* SiCl3N(C(CH3)(NCH(CH3)2))(CH(CH3)2) on a NiSi(111) surface with Ni and Si atoms in its terminating layer: rev-vdW-DF2 (remark: this method missed its lab check on binding energies; a lower, chelated state may have been missed) harmonic free energy of adsorption at 10 Pa (200 °C) 0.52 eV, harmonic free energy of adsorption at 10 Pa (300 °C) 0.85 eV, harmonic free energy of adsorption at 10 Pa (400 °C) 1.17 eV
* gaseous WOCl4(OMe2), name: tetrachloro(dimethyl ether)oxotungsten: binary-encounter-Bethe (BEB) theory on Hartree-Fock orbitals with an ωB97M-V threshold (remark: not checked against measurements; Hartree-Fock's electronic state may differ from DFT's) peak total electron-impact ionization cross section 23.3 Å², electron energy at the peak of the ionization cross section 79 eV
* MoOBr2* dissociation to MoOBr* + Br* at the (111) surface of molybdenum: r2SCAN+rVV10//rev-vdW-DF2 (remark: the same calculation in rev-vdW-DF2 missed its lab check; the saddle has no imaginary mode on a rigid slab) activation barrier from the adsorbed reactant 0.16 eV
* a-SiO2 (4.1 Si-CH3/nm²), C atom (in a molecule with no bond to the surface; bonded to 2 C and S) of intact adsorbed PhSH, coverage 0.69 per nm²: PBEsol ΔSCF on r2SCAN+rVV10 geometries (remark: its lab check passed, but had no case like this; one small patch, and a learned potential made the glass) core-level C 1s binding energy (from the vacuum level of the adsorbate-free surface, calibrated to one measured line) 290.15 eV
* formation of adsorbed 1,5-cyclooctadiene and H* from cyclo[CH2CH2CH2CHCH2CH2CHCH]* on Rh(111), cod: 1,5-cyclooctadiene: rev-vdW-DF2 C-H distance in the transition state (breaking bond) 1.19 Å, magnitude of the transition state's imaginary frequency (rigid slab) 132 cm-1, net Bader charge on the adsorbate in the transition state -0.03 e, zero-point correction to the forward barrier -0.03 eV
* amorphous InGaZnO4 of low density (4.75 g/cm³), O vacancy (charge +1; the missing O was bonded to 2 In and 1 Ga; nearest metals In at 1.6 Å, Ga at 1.9 Å, Zn at 2.5 Å, In at 2.8 Å and Ga at 3.0 Å): HSE06 (remark: not checked against measurements; a learned potential made the glass) energy relative to the mean of the two neighbouring charge states (positive if this form is never stable) 1.48 eV
* zincblende gallium monoarsenide, phosphorus-for-gallium substitution (P_Ga), charge 0, atom: Ga with 4 As at 2.42 to 2.48 Å, 3.9 Å from the defect: r2SCAN (remark: metastable, as the same atoms form a lower defect) Bader charge of Ga (ground state) 0.65 e, change in the Bader charge of Ga (from the perfect crystal) -0.02 e
* α-PbO2-type TiO2 with 4 Sc for Ti and 4 Sb for Ti in 8 formula units, lowest arrangement found, stress-free: PBEsol (remark: the same calculation in r2SCAN+rVV10 missed its lab check; these methods wrongly put other TiO2 phases below rutile; the α-PbO2-type cell's phonons weren't tested) energy relative to the rutile phase -9.8 meV per formula unit
* amorphous In-Ga-Zn-O (In:Ga:Zn = 2:1:2), In atom (bonded to 6 O at 2.08 to 2.49 Å), defect-free, quenched sample 2: r2SCAN (remark: such values missed their lab check, which had only other elements; a learned potential made the glass) quadrupole coupling C_Q of ¹¹⁵In 267 MHz, field-gradient asymmetry η 0.55
* monoclinic hafnium(IV) oxide (P21/c), tin–vacancy complex (Sn_Hf–Vac_O), in its lowest form at each charge: r2SCAN (remark: the supercell may bias an open shell's anisotropy; not checked against measurements) slope of the formation energy with tensile biaxial strain in the (001) plane (charge -1, Fermi level at the valence band top) -90 meV/%, slope of the formation energy with tensile strain under uniaxial stress along [100] (charge -1, Fermi level at the valence band top) -58 meV/%
* beta-gallium sesquioxide, nickel-for-gallium substitution (Ni_Ga), charge -1, spin 1, on the Ga site with 6 O at a mean 2.00 Å, about Cs symmetry, nucleus: Ga with 6 O at 1.95 to 2.09 Å, 3.06 Å from the atom with the most spin, mean of 2 alike: DD-PBE0 on HSE06 geometries (remark: the isotropic part lacks core polarization) isotropic ⁶⁹Ga hyperfine coupling a -5.92 MHz, axial ⁶⁹Ga hyperfine coupling b (A∥ = a + 2b) 0.52 MHz
* OH-covered wurtzite ZnO(0001) with 5.6 bridging OH groups per nm², reaction O-H* + SnMe4 → O-SnMe3* + CH4 (first ligand exchange), 1.08 nm² cell: transition-state theory on HSE06-D3(BJ)//r2SCAN+rVV10 (remark: r2SCAN+rVV10 missed its lab check on barriers; the polar slab has an unscreened field) log10 of the rate constant of crossing the barrier in s⁻¹ (from the adsorbed state, 100 °C) 3.1, log10 of the rate constant of crossing the barrier in s⁻¹ (from the adsorbed state, 200 °C) 5.0, log10 of the rate constant of crossing the barrier in s⁻¹ (from the adsorbed state, 300 °C) 6.3, log10 of the rate constant of crossing the barrier in s⁻¹ (from the adsorbed state, 400 °C) 7.1